{"compound": "Sc6Mg6ReAu11Sn12", "space_group": "Pm", "method": "r2SCAN", "elastic modulus (E) [GPa]": 93}